Calculated properties

| crystal | symmetry | case | method | remark | result |
|---|---|---|---|---|---|
| Al$_{5}$Ir$_{5}$Os$_{5}$Ti$_{2}$ZrHf$_{2}$ | C2 | (301)-oriented surface | DFT (r2SCAN) | may be polar | surface energy 2.86 J/m² |
| SnInAgSeS$_{3}$ | Ima2 | - | DFT (r2SCAN) | - | volume 23.4 Å³ per atom |
| Ac$_{7}$Ca$_{14}$P$_{6}$NI$_{28}$ | P1 | - | hybrid DFT (HSE06) | - | computed band gap 2.43 eV |
| NiZrTe2 | P-3m1 | - | DFT (r2SCAN) | - | formation energy -0.63 eV per atom |
| AlYH$_{6}$ | R-3m | - | DFT (r2SCAN) | - | magnetic moment 0.00 μB per atom |
| orthorhombic Th3ReC4 | Pmmm, #47 | (110) surface | r²SCAN+rVV10 | - | work function 3.51 eV |
| Th3Te | Pbcm | - | DFT (PBEsol) | - | magnetic moment 0.00 μB per atom |
| Pd$_{2}$SiSb | P2$_{1}$/m | - | DFT (r2SCAN) | - | density 8.40 g/cm³; energy above competing phases 109 meV/atom; cohesive energy 4.25 eV/atom; states at Fermi level 0.37 per eV per atom |
| AuNa$_{23}$Si$_{12}$O$_{36}$ | P1 | - | hybrid DFT (HSE06) | - | volume 13.1 Å³ per atom |
| full-Heusler GaFeCo$_{2}$ | - | (110)-oriented surface | DFT (r2SCAN) | - | work function 4.69 eV |
| SnAl$_{3}$RbAs$_{4}$ | P3m1 | - | r²SCAN+rVV10 | - | bulk modulus 50 GPa |
| BeZn$_{3}$Te$_{4}$ | P-43m | (210)-oriented surface | DFT (r2SCAN) | - | surface energy 0.44 J/m² |
| Y3NiPd | C2/m | - | DFT (r2SCAN) | - | bulk modulus 66 GPa |
| Ca2NiAu | Amm2 | (111) surface | RPBE | - | adsorption energy of CO by RPBE -1.73 eV |
| cubic Laves phase W$_{2}$Hf | - | (211)-oriented surface | DFT (r2SCAN) | - | work function 4.03 eV |
| Cr$_{3}$RbO$_{5}$ | C2/m | - | DFT (r2SCAN) | - | density 5.10 g/cm³; energy above competing phases -28 meV/atom; cohesive energy 5.13 eV/atom |